Calculated properties

* W(100) with one W atom 4.6 Å below the surface replaced by Al: BEEF-vdW on rescaled rev-vdW-DF2 geometries (remark: the same calculation in rev-vdW-DF2 missed its lab check on pure metals) E_f(Al_W) with respect to solid Al and W 0.48 eV